Simulation summary

formula  theory  result
In0.0625Al0.3125Ga0.625Sb/AlSb on GaSb(110)  HSE06 + spin-orbit coupling  electron barrier from the first layer into the second 0.164 eV; hole barrier from the first layer into the second 0.323 eV; theoretical first layer's gap 0.946 eV; theoretical second layer's gap 1.43 eV
Cd0.8125Zn0.1875Se/Cd0.625Mg0.375S0.4375Se0.5625 on Zn0.25Cd0.75Se(001)  HSE06 + spin-orbit coupling  electron barrier from the first layer into the second 0.392 eV; hole barrier from the first layer into the second 0.405 eV; theoretical first layer's gap 1.49 eV; theoretical second layer's gap 2.29 eV
In0.125Al0.3125Ga0.5625As/In0.125Al0.0625Ga0.8125As0.75P0.25 on GaAs(001)  HSE06 + spin-orbit coupling  electron barrier from the first layer into the second -0.0968 eV; hole barrier from the first layer into the second -0.00235 eV; theoretical first layer's gap 1.57 eV; theoretical second layer's gap 1.47 eV
AlAs0.3125P0.6875/GaAs0.3125P0.6875 on GaAs0.9375Sb0.0625(001)  HSE06 + spin-orbit coupling  electron barrier from the first layer into the second 0.357 eV; hole barrier from the first layer into the second -0.613 eV; theoretical first layer's gap 1.83 eV; theoretical second layer's gap 1.57 eV
Cd0.625Zn0.375Se/Zn0.25Cd0.6875Mg0.0625S0.875Te0.125 on InP(001)  HSE06 + spin-orbit coupling  electron barrier from the first layer into the second 0.112 eV; hole barrier from the first layer into the second 0.153 eV; theoretical first layer's gap 1.62 eV; theoretical second layer's gap 1.88 eV
Si0.3125Ge0.5625Sn0.125/Ge on Ge(110)  HSE06 + spin-orbit coupling  electron barrier from the first layer into the second 0.0493 eV; hole barrier from the first layer into the second -0.0521 eV; theoretical first layer's gap 0.719 eV; theoretical second layer's gap 0.716 eV
GaAs/In0.4375Al0.25Ga0.3125P on GaAs(001)  HSE06 + spin-orbit coupling  electron barrier from the first layer into the second 0.261 eV; hole barrier from the first layer into the second 0.603 eV; theoretical first layer's gap 1.30 eV; theoretical second layer's gap 2.17 eV
Ga0.8125Al0.1875N/In0.0625Al0.375Ga0.5625N on Ga0.8125Al0.1875N(0001)  HSE06 + spin-orbit coupling  electron barrier from the first layer into the second 0.0326 eV; theoretical first layer's gap 3.60 eV; theoretical second layer's gap 3.69 eV